Calculated properties

With r2SCAN ΔSCF, we obtain for a substitutional S atom adjacent to a substitutional Zn atom in elemental silicon (charge 0, atom: S with 3 Si at 2.34 Å and 1 Zn at 2.61 Å, part of the defect) (remark: such values missed their lab check, which had only other elements; one k-point can split like atoms by about 0.3 eV; less sure, as charge may have moved towards the hole) a ΔEB(S 2p) relative to S_Si (q = 0) of 0.53 eV and a final-state relaxation contribution to the S 2p BE shift (reference: S on the Si sublattice at charge 0) of 0.30 eV.
With PBEsol ΔSCF on r2SCAN geometries, we obtain for the S vacancy adjacent to the W vacancy in 2H-tungsten(IV) sulfide (2H polytype, at the measured lattice, charge 0, atom: S with 3 W at 2.35 to 2.43 Å, 3.1 Å from the defect) (remark: such values missed their lab check, which had only other elements) a change in sulfur 2p binding energy from its perfect-crystal value of 0.21 eV.
With r2SCAN ΔSCF, we obtain for substitutional As on the Si site adjacent to substitutional S on the O site in quartz (silicon(IV) oxide) (space group P3221) (charge -1, atom: S with 1 Si at 2.08 Å and 1 As at 2.28 Å, part of the defect) (remark: such values missed their lab check, which had only other elements) a ΔEB(S 2p) relative to S_O (q = 0) of -1.49 eV, an initial-state contribution to the S 2p core-level shift relative to substitutional S on the O site in charge state 0 of -1.07 eV and a final-state relaxation contribution to the S 2p BE shift (reference: S on the O sublattice at charge 0) of -0.42 eV.